DFT results

DFT (PBEsol) predicts that LaGaIn2O6 (R-3) has a shear modulus (VRH average) of 56.91 GPa, a VRH Young's modulus of 148.8 GPa, a C11 of 242.5 GPa, a C12 of 103.3 GPa and a C13 of 69.94 GPa.
hybrid DFT (HSE06) predicts that F2 Se1 Sr2 (I4/mmm) (remark: doubtful: it includes the strain energy of another functional's geometry) has a formation energy of -3.30 eV per atom.